Calculated properties

At the DFT-r2SCAN level, monoclinic ZrCoSi (P21/m) shows a formation energy of -0.78 eV/atom.
At the DFT-r2SCAN level, neutral V_Ca in trigonal Ca2LaGa6 (P-31m) (54-atom cell, from the pure elements) (remark: doubtful) shows a formation energy of 3.49 eV.
According to DFT-r2SCAN, a sheet of NbWS3Se has a near-Fermi-level density of states (DOS, window half-width ≈ 0.4 eV) of 0.398 states/eV per atom.
According to DFT-r2SCAN, P_O (site 1 of 4) in trigonal potassium pentavanadate (K3V5O14) (P31m) (1 in 28) has an a-axis length of 8.660 Å, a unit-cell parameter c of 5.289 Å, a d_avg (doped site to nearest atom) of 2.189 Å and a ΔV/V (per-atom volumes) of 4.801 %.
According to DFT-PBEsol, orthorhombic CoNi3Si4 (Pmc21) has an atomic volume of 11.7 Å^3/atom.
According to MS-B86bl, Sn_In (next to 2 In and 10 Sr) in monoclinic Sr7In3O2 (P2/m) (1 in 6) has a near-Fermi-level density of states (DOS, window half-width ≈ 0.4 eV) of 0.336 states/eV per atom.
According to DFT-HSE06, a neutral Sr vacancy (9-fold site) in Sr5Ge2Sb (Fmmm) (32-atom cell) has a near-Fermi-level density of states (DOS, window half-width ≈ 0.4 eV) of 0.226 states/eV per atom.
At the DFT-r2SCAN level, a monoclinic Mn2Fe3Pd(010) slab (C2/m) (5.3 Å film) shows a computed energy gap of 0.00 eV.
According to MACE-MPA-0 (machine-learned potential), Ti6As2O (C2/m) has an atomic volume of 14.5 Å^3/atom.
According to DFT-PBEsol, tetragonal CdSn4Te5 (I4/m) (remark: doubtful) has a near-Fermi-level density of states (DOS, window half-width ≈ 0.4 eV) of 0.194 states/eV per atom.
According to DFT-r2SCAN, P substituting for S in tolovkite (IrSbS) (P213) (1 in 8) has a substitution energy E_sub of 0.81 eV.
According to HISS, C_Se in tetragonal Ti5Se4 (I4/m) (1 in 12) has a near-Fermi-level density of states (DOS, window half-width ≈ 0.4 eV) of 0.434 states/eV per atom.
At the DFT (LDA) level, a neutral Mn interstitial in MnSn4 (Fmmm) (30-atom cell, Mn-rich) (remark: doubtful: it includes the strain energy of another functional's geometry) shows a formation energy of 0.44 eV.
According to DFT-HSE06, neutral V_Zr (site 3 of 3) in monoclinic ordered Hf0.25Zr0.75O2 (Cm) (36-atom cell) (remark: doubtful: this method may have relaxed the cell to another structure than the given one) has a computed width of the largest electronic gap close to E_F of 3.026 eV, a computed HOMO-LUMO gap of 2.307 eV, a total spin moment per cell of 2 μB and a maximum local spin moment of 0.772 μB.
At the DFT-PBEsol level, MgCd4Hg3S8 (P3m1) shows a computed width of the largest electronic gap close to E_F of 0.348 eV and a computed HOMO-LUMO gap of 0.348 eV.
According to DFT-HSE06, trigonal samarium oxide (Sm2O3) (P-3m1) (remark: doubtful: the run may have ended in a false, metastable or unconverged electronic or spin state) has a computed energy gap of 0.00 eV. Experimentally, Sm2O3 (cubic, Ia-3) has a band gap of 5.0 eV.